DFT results

According to GGA-PBEsol, AgIn6Sb [P4/mmm, #123] has a density of states within about 0.2 eV of the Fermi level of 0.444 states/eV per atom.

At the LDA level, Co6BGa2 [P-62m, #189] (spin polarisation off) shows a density of states within about 0.2 eV of the Fermi level of 1.766 states/eV per atom.

At the rev-vdW-DF2 level, Pd2Ge3 [P63/mmc, #194] shows a density of states within about 0.2 eV of the Fermi level of 0.389 states/eV per atom.

According to HSE06, W3Si4 [I4/mmm, #139] has a density of states within about 0.2 eV of the Fermi level of 0.145 states/eV per atom.

According to PBEsol+SOC, Co5CuAl4 [P4/mmm, #123] has a density of states within about 0.2 eV of the Fermi level of 0.718 states/eV per atom, a largest spin moment on one atom of 0.438 μB and a largest orbital moment on one atom, in size of 0.023 μB.

At the r²SCAN level, In3Te2S2 [C2/m] (on the lattice of Sc3Te2S2) shows a density of states within about 0.2 eV of the Fermi level of 0.215 states/eV per atom.

According to AM05, CaIn2Sb [P4/mmm, #123] has a density of states within about 0.2 eV of the Fermi level of 0.430 states/eV per atom.

At the optB88-vdW level, TiNi2Pt [P4/mmm, #123] ((001) in-plane biaxial strain of -3%) (remark: doubtful: the average over energy may be far from the value at the Fermi level itself, and can even change the other way) shows a density of states within about 0.2 eV of the Fermi level of 0.242 states/eV per atom.

According to vdW-DF, Cd2Hg3S3Se2 [R-3m, #166] has a density of states within about 0.2 eV of the Fermi level of 0.344 states/eV per atom.

At the r²SCAN+rVV10+SOC level, 1T-NbSe2 [P-3m1, #164] (uniaxial strain ε = -2.4% along [1-100]) shows a density of states within about 0.2 eV of the Fermi level of 0.550 states/eV per atom and a mean Fermi velocity of 4.845 10⁵ m/s.

At the optB86b-vdW level, Co2Te [Cmcm] shows a density of states within about 0.2 eV of the Fermi level of 0.775 states/eV per atom, a spin polarisation near the Fermi level of 18.05 % and a largest spin moment on one atom of 1.308 μB.

At the rMS-RPBEl level, cubic perovskite BaNbO3 ((110) in-plane biaxial strain of +1%) shows a density of states within about 0.2 eV of the Fermi level of 0.260 states/eV per atom, an energy relative to the unstrained cell of 2.249 meV/atom and a mean in-plane stress, positive in tension of 2.882 GPa.

According to LDA, InSe [Pm-3m, #221] (in the unit cell of InTe) has a density of states within about 0.2 eV of the Fermi level of 0.786 states/eV per atom and a mean Fermi velocity of 5.151 10⁵ m/s.

At the vdW-DF-cx level, CoPtCu5 [Cm, #8] ((001) in-plane biaxial strain of +1%) shows a density of states within about 0.2 eV of the Fermi level of 0.720 states/eV per atom, a spin polarisation near the Fermi level of -54.52 % and a largest spin moment on one atom of 1.541 μB.

At the HSE06 level, Y2Ag5Si2 [P4/mmm, #123] shows a density of states within about 0.2 eV of the Fermi level of 0.417 states/eV per atom.

According to WC, SmScSi [I4/mmm] has a density of states within about 0.2 eV of the Fermi level of 3.843 states/eV per atom, a spin polarisation near the Fermi level of 90.69 % and a largest spin moment on one atom of 5.615 μB.

According to rev-vdW-DF2+SOC, ZrCo2Al [Fm-3m] has a density of states within about 0.2 eV of the Fermi level of 0.521 states/eV per atom, a largest spin moment on one atom of 0.547 μB and a largest orbital moment on one atom, in size of 0.017 μB.

At the r²SCAN level, YCoGeSi [Cmcm, #63] shows a density of states within about 0.2 eV of the Fermi level of 0.436 states/eV per atom.

At the LDA+SOC level, In3S4 [Cmmm, #65] (uniaxial strain ε = -3% along [010]) shows a density of states within about 0.2 eV of the Fermi level of 0.139 states/eV per atom.

According to GGA-PBEsol, Pd3Pt [P63/mmc, #194] has a density of states within about 0.2 eV of the Fermi level of 2.150 states/eV per atom.

According to LDA, Ca2PdCuP2 [P-6m2, #187] ((0001) in-plane biaxial strain of -1%) has a density of states within about 0.2 eV of the Fermi level of 0.220 states/eV per atom, an energy relative to the unstrained cell of 3.097 meV/atom and a mean in-plane stress, positive in tension of -2.834 GPa.

At the r²SCAN+rVV10 level, Ni2Cu2Al3 [I4mm, #107] shows a density of states within about 0.2 eV of the Fermi level of 0.329 states/eV per atom.

According to r²SCAN+SOC, Ba4Mg3Cu [P4/mmm] has a density of states within about 0.2 eV of the Fermi level of 0.958 states/eV per atom.

According to LDA, WRh3 [I4/mmm, #139] has a density of states within about 0.2 eV of the Fermi level of 0.709 states/eV per atom.

According to LDA, Ti2MoGe6 [C222, #21] ((001) in-plane biaxial strain of -0.5%) has a density of states within about 0.2 eV of the Fermi level of 0.316 states/eV per atom, an energy relative to the unstrained cell of 0.792 meV/atom and a mean in-plane stress, positive in tension of -1.740 GPa.

At the WC level, Nb4W2Mo3 [P-3m1, #164] shows a density of states within about 0.2 eV of the Fermi level of 0.574 states/eV per atom.

At the LDA level, NbCu [P4/mmm, #123] shows a density of states within about 0.2 eV of the Fermi level of 0.890 states/eV per atom and a mean Fermi velocity of 5.019 10⁵ m/s.

At the r²SCAN level, CrPt6Al [P4/mmm, #123] shows a density of states within about 0.2 eV of the Fermi level of 1.005 states/eV per atom, a spin polarisation near the Fermi level of 39.49 % and a largest spin moment on one atom of 3.298 μB.

At the LAK level, W3Ir [Pm-3n, #223] shows a density of states within about 0.2 eV of the Fermi level of 0.858 states/eV per atom.

According to LDA, ZnSiSe [P3m1, #156] has a density of states within about 0.2 eV of the Fermi level of 0.304 states/eV per atom and a mean Fermi velocity of 9.195 10⁵ m/s.

According to LDA, TaW6Al [P4/mmm, #123] has a density of states within about 0.2 eV of the Fermi level of 0.755 states/eV per atom.

According to GGA-PBEsol, Ta6FeP2 [P-62m, #189] (shear strain of +3.38% between the [1-100] and [11-20] directions) has a density of states within about 0.2 eV of the Fermi level of 0.694 states/eV per atom, an energy relative to the unstrained cell of 5.814 meV/atom and a shear stress of 3.538 GPa.